Simulation summary

| formula | symmetry | system | theory | linear expansion coefficient α at 300 K from uMLIP molecular dynamics [ppm/K] |
|---|---|---|---|---|
| CaMnO3 | R-3c | temperature: 1600 | PET-OMat, by classical dynamics at 300 K | 17.7 |
| U4FeSi3 | I4/mcm | temperature: 1600 | PET-OMat, by classical dynamics at 300 K | 9.0 |
| Gd12Ru2Cu3Ag2 | Imm2 | temperature: 800 | PET-OMat, by classical dynamics at 300 K | 14.8 |
| ZrTa3N2 | P31m | temperature: 2400 | PET-MAD, by classical dynamics at 300 K | 6.6 |
| CdGeO3 | I-4 | temperature: 800 | PET-MAD, by classical dynamics at 300 K | 4.1 |
| Sr2Ca3Lu4O11 | C2/m | temperature: 2400 | PET-MAD, by classical dynamics at 300 K | 12.7 |
| TiFeCo2 | Fm-3m | temperature: 1200 | PET-OMat, by classical dynamics at 300 K | 8.1 |